We ran r2SCAN on SrYAuSi3 in Fmmm and found that its elastic constant C11 is 205 GPa, its elastic constant C12 is 38.8 GPa, its elastic constant C13 is 66.2 GPa, its elastic constant C22 is 118 GPa, its elastic constant C23 is 42.2 GPa and its elastic constant C33 is 199 GPa. When ordered Hf0.8Zr0.2C in I4/m is calculated with r2SCAN (remark: metallic, and in good metals electrons carry most of the heat), the bulk/shear modulus ratio is 1.28, the longitudinal sound velocity v_L is 6.59 km/s, the shear sound velocity is 4.07 km/s, the mean sound velocity v_m is 4.49 km/s, the θ_D is 575 K and the minimum lattice thermal conductivity κ_min is 1.5 W m-1 K-1. We ran r²SCAN+rVV10 on C24H32O5 in P1 and found that its mean Bader charge on carbon atoms is 0.17 e, its mean Bader charge on hydrogen atoms is 0.06 e and its mean Bader charge on oxygen atoms is -1.16 e. We ran r²SCAN+rVV10 on Ta6TeSe2 in C2/m and found that its average volume per atom is 20.1 Å³/atom. When beta-magnesium silver antimonide is calculated with r2SCAN, the plasma energy is 2.10 eV, the √⟨v_F²⟩ is 6.19 ×10⁵ m/s, the resistivity–mean free path product (ρλ) is 70.5 ×10⁻¹⁶ Ω m², the plasma frequency along the direction where it is lowest is 1.93 eV, the largest principal plasma frequency is 2.19 eV and the product of bulk resistivity and mean free path (ρ_0λ) along the optimal axis is 68.0 ×10⁻¹⁶ Ω m². We ran r²SCAN+rVV10 on RbTl2LaCl6 in R3 and found that its effective mass of holes in the a–b plane is 2.9 m_e and its hole effective mass along the c axis is 30 m_e. When K3Ac2PuO6 in C2/m is calculated with r2SCAN, the NN Pu–O separation is 2.40 angstrom, the NN Ac–O separation is 2.53 angstrom and the NN K–O separation is 2.81 angstrom. When C20H16N2O2 in P-1 is calculated with r²SCAN+rVV10, the m_e* (6° from [1−11]) is 2.0 m_e, the m_n* at 17° to the bc-plane normal is 7.3 m_e and the m_e* (8° from [011]) is 13 m_e.